First-principles data

PdFePtNi (space group Pmmm) / PBE / formation energy: -0.16 eV atom⁻¹
ScFeCl6, 2D sheet, biaxial strain ε∥ = +2% / HSE06 / calculated energy gap: 3.15 eV